Computed values

gas-phase ligand-exchange reaction HfCl4 + Zn(C2H5)2 → Hf(C2H5)Cl3 + Zn(C2H5)Cl by transition-state theory with Eckart tunneling on r2SCAN-D4//ωB97X-D3(BJ) (remark: not checked against measurements; part of the path wasn't followed, so the barrier may be higher; overstated, as the saddle lies below the reactants) → common logarithm of the high-pressure limiting rate coefficient in cm³ molecule⁻¹ s⁻¹ at 100 °C -13.2, common logarithm of the high-pressure limiting rate coefficient in cm³ molecule⁻¹ s⁻¹ at 200 °C -13.7, common logarithm of the high-pressure limiting rate coefficient in cm³ molecule⁻¹ s⁻¹ at 300 °C -14.0, common logarithm of the high-pressure limiting rate coefficient in cm³ molecule⁻¹ s⁻¹ at 400 °C -14.2
gas-phase dissociative ionization e⁻ + SnH2(thf) → SnH(thf)⁺ + H + 2 e⁻, thf: tetrahydrofuran by PBE0-D3(BJ)//ωB97X-D3(BJ) (remark: not checked against measurements) → thermochemical threshold E_th(0 K) 8.42 eV
ZrCuGa (P63/mmc), cell and coordinates from the r²SCAN meta-GGA by HSE06 + Boltzmann transport with a constant mean free path (remark: the same calculation in r2SCAN missed its lab check; the lattice has imaginary phonons at 295 K in one or more functionals) → ordinary Hall coefficient for B ∥ a and ω_cτ ≪ 1 at 295 K (R_H < 0 for electrons) 1.11 ×10⁻¹⁰ m³/C, ordinary weak-field Hall coefficient at 295 K with the field along the c axis (negative for electron-like carriers) 4.71 ×10⁻¹⁰ m³/C, orientation-averaged normal Hall coefficient at 295 K (low field, negative for n-type conduction) 2.31 ×10⁻¹⁰ m³/C
polar orthorhombic (Pca21) Hf0.5Zr0.5O2 with La on 6.25% of the cation sites and compensating vacancies on 1.56% of the O sites, stress-free, one quasi-random Hf15Zr15La2O63 cell, single domain, axis 1 the long one and 3 along the polarization as counted from fluorite by r²SCAN (remark: not checked against measurements) → C11 334 GPa, C22 362 GPa, C33 366 GPa, C23 122 GPa, C13 103 GPa, C12 129 GPa
dissociation of adsorbed CH3NH2 into adsorbed CH3NH and H on Ru(0001) by rev-vdW-DF2 → N–H distance in the transition state, breaking bond 1.42 Å, magnitude of the TS imaginary frequency with the slab atoms held fixed 1190 1/cm, net Bader charge of the adsorbate at the transition state -0.10 e, ZPE correction to the forward barrier -0.20 eV
amorphous-state HfF4, reaction Hf* + 4 F* + Al(CH3)3(g) → Hf vacancy + HfF3(CH3)(g) + AlF(CH3)2(g) at a top Hf atom (originally bonded to 6 F), surface unit cell of 1.39 nm² by r2SCAN+rVV10 (remark: this method missed its lab check on which materials etch; one site of one small amorphous model) → ΔE_overall per atom removed 3.10 eV
SiI4 adsorbed on amorphous HfO2 with 6.7 OH per nm², coverage 0.84 per nm², intact by ωB97M-V//r2SCAN+rVV10 (remark: not checked against measurements; one small patch, and a learned potential made the glass; at best metastable, as a reacted form is lower in r2SCAN+rVV10) → electronic adsorption energy ΔE_ads, exothermic negative -1.68 eV
hydroxylated (-111) surface of monoclinic ZrO2, with 4.5 bridging OH groups per nm², reaction Ru(tmm)(CO)3 → Ru(tmm)(CO)2* + CO (Ru(tmm)(CO)3 = tricarbonyl(trimethylenemethane)ruthenium), 1.33 nm² surface unit cell by rev-vdW-DF2//r2SCAN+rVV10 (remark: not checked against measurements) → reaction energy to the adsorbed products, relative to the separated reactants 0.61 eV, reaction energy from the separated reactants to the separated products 0.65 eV, by-product desorption energy 0.05 eV
InGaZnO4 (P2/m), zinc–oxygen divacancy (V_Zn–V_O), ordered-cation model, O site with local environment Ga×2, Zn×2, mean 1.99 Å, N↑ − N↓ equivalent to 1 μB at q = +1 and 0 μB at q = 0 by HISS (remark: one charge is never the lowest (negative U); such barriers missed their lab check, and real ones can be far lower) → classical barrier for electron capture at charge state +1 (configuration-coordinate diagram) 0.48 eV, E_b (Marcus), electron capture, q = +1 0.59 eV, classical thermal barrier for hole capture from the 1D configuration-coordinate model, starting charge state 0 0.00 eV, activation barrier for capture of a hole at charge 0, Marcus model 0.00 eV
stacking fault on (1 1 0) with displacement vector 1/4[1 -1 1] in C11b WSi2 by r²SCAN → circumradius of the largest empty Delaunay sphere through the nuclei 1.74 Å
Rh(111) (clean surface), O atom (bonded to C, and to 2 Rh of the surface) of intact adsorbed acetone, coverage 1.01 × 10¹⁴ cm⁻² by RPBE ΔSCF on r2SCAN+rVV10 geometries (remark: not checked against measurements) → core-level O 1s binding-energy shift (relative to O bonded to C in gaseous acetone, after adding the adsorbate-free surface's work function) -2.29 eV
TMGa precursor adsorbed on a bare (110)-oriented NiAl substrate, coverage 1.08 per nm², reacted: split into GaC2H6 (on Ni) and CH3 (on Al and Ni), 1 Ga-C bond opened by r2SCAN+rVV10 → total Bader charge on the initial adsorbate atoms -0.63 e, work function change upon adsorption -0.53 eV